crystal	space group	case	theory	volume per atom [A^3/atom]
SrPt2Sb2	P4/nmm, tetragonal	-	PET-MAD-S 1.6 (machine-learned potential)	23
In2SbAs	P4/mmm	1 + 1 superlattice	GGA-PBEsol	25
PbS2 (lead(IV) sulfide)	Pnnm, orthorhombic	-	MACE-MPA-0 (machine-learned potential)	29
YIrAs	I4_1md, tetragonal	-	MS0	20
TaWN	P4/nmm	-	GGA-PBEsol	12
BaSrCa2Ag2	C2/m, monoclinic	superlattice with a 2 + 2 repeat	MACE-MPA-0 (machine-learned potential)	36
Mo2AlN	P-6m2, hexagonal	-	GGA-PBEsol	13
W2Co5Ir5	Pmmm, orthorhombic	superlattice with a 1 + 1 repeat	SevenNet-0 (machine-learned potential)	13